Simulation summary

Compound & Case & Functional & Remark & Result \\
\hline
[Ni(HO₂)(H₂O₂)(O₂)(H₂O)₃](aq) & octahedral, quartet, ligand bound by 2 O and 1 OH, protonated at O ×2 and coordinated O; ligand, in any protonation state: peroxide & ωB97M-V/SMD//B3LYP-D4 with no outer waters & a ligand is largely a radical, so the oxidation state is only formal & orbital energy of the HOMO -8.690 eV; LUMO eigenvalue (state may have diffuse character) 0.200 eV; gas-to-solution transfer energy (continuum solvent model) -192.6 kJ mol⁻¹; molecular dipole moment 16.47 D \\
aqueous-phase [Cd(C₂H₅O₇P₂)(H₂O)₄]− & octahedral, singlet, ligand bound by 2 phosphoryl O, protonated at alcohol O and phosphoryl O; ligand, in any protonation state: 1-hydroxyethane-1,1-diphosphonate & ωB97M-V/SMD//B3LYP-D4 with no outer waters & - & orbital energy of the HOMO -9.239 eV; LUMO eigenvalue (state may have diffuse character) 0.532 eV; gas-to-solution transfer energy (continuum solvent model) -470.4 kJ mol⁻¹; magnitude of the dipole moment with the center of mass as origin 22.69 D \\